DFT results

A S-for-O substitution in magnesia was studied in DFT (r2SCAN), where its distance from the S atom to its nearest neighbour, Mg (charge +1) equals 2.31 Å and its displacement of the S atom from the lattice site (charge +1) equals 0.00 Å.